Simulation summary

crystal, symmetry, theory, square root of the a-axis mean-square displacement of Br at 298 K [Å], rms displacement u_rms of Br along [010] at T = 298 K [Å], root-mean-square displacement of bromine along the c axis at 298 K [Å]
orthorhombic Li2FeBr4, Cmmm, r²SCAN+U, 0.132, 0.126, 0.126